Simulation summary

PBEsol+SOC run on neptunium iron silicide (NpFe2Si2) in I4/mmm, (001) plane strained biaxially by +3% (remark: doubtful) finished: net spin moment = 0.00 μB per atom